{"formula": "Ga2PAs", "sg": "R3m", "xc": "B3LYP+D3(BJ)-ATM", "theoretical band gap [eV]": 2.35, "experimental value": "GaP0.5As0.5 (alloy, F-43m): band gap 2.05 eV"}
{"formula": "HfZrSeS3O2", "case": "two-dimensional structure, isotropic in-plane strain of +2%", "xc": "DFT-PBEsol", "mean electron mass [m_e]": 0.80}
{"formula": "Ge3P4", "sg": "P6_3/m", "xc": "DFT-PBEsol", "energy of formation [eV/atom]": 0.24}
{"formula": "AuZn3", "sg": "P-6m2", "xc": "LAK", "remark": "doubtful", "mean Fermi velocity [10⁵ m/s]": 11.57}
{"formula": "Be3La2P4", "sg": "P-6m2", "xc": "DFT-PBE", "energy of formation [eV/atom]": -0.64}
{"formula": "TaIrCoAl", "sg": "P4mm", "xc": "DFT-PBEsol", "remark": "without LO-TO splitting", "top optical phonon [cm-1]": 352}
{"formula": "In4NPSb2", "sg": "R3m", "xc": "PET-OMat-S (machine-learned potential)", "energy of formation [eV/atom]": 0.13}
{"formula": "Ti2ZrCN2", "sg": "I4/mmm", "case": "-3% (110) biaxial strain", "xc": "DFT-r2SCAN", "density of states within about 0.2 eV of the Fermi level [states/eV per atom]": 0.351, "energy relative to the unstrained cell [meV/atom]": 42.46, "mean in-plane stress, positive in tension [GPa]": -22.46}
{"formula": "KLaTi2O6", "sg": "P4/mmm", "xc": "DFT-r2SCAN", "volume [Å³/atom]": 11.9}
{"formula": "Mn2FeO6", "case": "two-dimensional structure", "xc": "DFT-r2SCAN", "remark": "not the ground state; doubtful", "work function [eV]": 7.18}
{"formula": "NiTi martensite", "case": "-4.5% (010) biaxial strain", "xc": "DFT-r2SCAN", "remark": "without LO-TO splitting", "top optical phonon [cm-1]": 281}
{"formula": "TiVC2", "sg": "Fd-3m", "xc": "DFT-PBEsol", "remark": "doubtful: it includes the strain energy of another functional's geometry", "energy relative to the R-3m order [meV/atom]": -0.063}
{"formula": "ferroelectric LiTaO3", "sg": "R3c", "case": "+1.2% biaxial strain in the (11-20) plane", "xc": "HSE06@PBE", "theoretical smallest direct gap [eV]": 5.649, "experimental value": "unstrained LiTaO3 (R3c): smallest direct gap 4.9 eV (298 K)"}
{"formula": "ScYAlN3", "sg": "P3m1", "xc": "DFT (LDA)", "energy of formation [eV/atom]": -1.86}
{"formula": "ZnCd3Se4", "sg": "I-42m", "xc": "PBE+D3(BJ)", "lowest optical phonon at the zone centre (negative if imaginary) [cm⁻¹]": 30.40}
{"formula": "PdNi6Cu2Sn3", "sg": "P-3m1", "case": "-3% (0001) biaxial strain", "xc": "DFT-PBE", "density of states within about 0.4 eV of the Fermi level [states/eV per atom]": 0.539}
{"formula": "Ba2AgInO4", "sg": "P4/mmm", "xc": "PW91", "mean electron mass [m_e]": 0.27}
{"formula": "Hf2Ni2Al", "sg": "P4/mbm", "case": "-0.8% (001) biaxial strain", "xc": "DFT-PBE", "density of states within about 0.2 eV of the Fermi level [states/eV per atom]": 0.702, "energy relative to the unstrained cell [meV/atom]": 1.150, "mean in-plane stress, positive in tension [GPa]": -1.194}
{"formula": "WSe2", "case": "sheet", "xc": "DFT-PBE", "lowest optical phonon at the zone centre (negative if imaginary) [cm⁻¹]": 162.0}
{"formula": "MnFe3", "sg": "C2/m", "case": "+1.5% uniaxial strain along [001]", "xc": "MEAM (force field)", "remark": "doubtful", "energy relative to the unstrained cell [meV/atom]": 1.362, "uniaxial stress, positive in tension [GPa]": 2.388}
{"formula": "ZnTe", "sg": "F-43m", "case": "-1% biaxial strain in the (111) plane", "xc": "DFT-PBE", "lattice constant a [Å]": 6.151, "density [g/cm³]": 5.508, "mean distance to the nearest neighbour [Å]": 2.660, "shortest distance from Zn to its first shell of neighbours [Å]": 2.660, "longest distance from Zn to its first shell of neighbours [Å]": 2.673, "strain normal to the (111) plane [%]": 0.586, "experimental value": "unstrained ZnTe (zinc blende, F-43m): density 5.54 g/cm³; unstrained ZnTe (zincblende, F-43m): a = 6.09 Å (300 K)"}
{"formula": "Cr2Ga2GeO8", "sg": "C2/m", "xc": "PBE+U", "largest spin moment on one atom [μB]": 2.920}
{"formula": "In2GaAl3P6", "sg": "Cm", "xc": "DFT (LDA)", "hole mass (harmonic mean over directions) [m_e]": 0.336}
{"formula": "W3Mo5N8", "sg": "Cm", "case": "-2% (001) biaxial strain", "xc": "DFT-PBEsol", "lattice constant a [Å]": 9.653, "lattice constant b [Å]": 5.562, "lattice constant c [Å]": 5.738, "density [g/cm³]": 12.33, "mean distance to the nearest neighbour [Å]": 2.131, "shortest distance from W to its first shell of neighbours [Å]": 2.115}